DFT results

According to LAK on r2SCAN geometries, an O atom (bonded to 1 In and 2 Zn at 1.88 to 1.99 Å) in a-InGaZnO4 at a low density of 4.75 g/cm³ (defect-free, melt-quenched sample 4) (remark: such values missed their lab check; a learned potential made the glass) has a ¹⁷O QCC (C_Q) of 4.95 MHz.
At the LAK on r2SCAN geometries level, an O atom (bonded to 2 In, 1 Ga and 1 Zn; 3.15 Å from the defect) at interstitial H (charge -1; as H on metal; nearest metals In at 1.8 Å, In at 2.0 Å, In at 3.0 Å, Ga at 3.0 Å and Zn at 3.2 Å) in In-Ga-Zn oxide (amorphous, 2:1:2 metal atomic ratio) (remark: such values missed their lab check; a learned potential made the glass; usually not the lowest form at this charge) shows a ¹⁷O QCC (C_Q) of -1.45 MHz.
At the HSE06 on r2SCAN geometries level, an O atom (bonded to 3 Ga; 2.91 Å from the defect) at interstitial H (charge -1; as a hydroxyl; nearest metals Ga at 2.4 Å, Ga at 2.5 Å, Ga at 2.5 Å, Ga at 2.6 Å and Ga at 2.9 Å) in a-Ga2O3 (remark: such values missed their lab check; a learned potential made the glass; metals trap two of the electrons, and in HSE06 such forms are almost never as stable as charge +1) shows a ¹⁷O QCC (C_Q) of 6.66 MHz.
According to r2SCAN with semicore states, an O atom (bonded to 4 In at 2.12 to 2.30 Å) in amorphous indium-gallium oxide (1:1 In:Ga) (defect-free, melt-quenched sample 3) (remark: such values missed their lab check; a learned potential made the glass) has a ¹⁷O QCC (C_Q) of 1.54 MHz.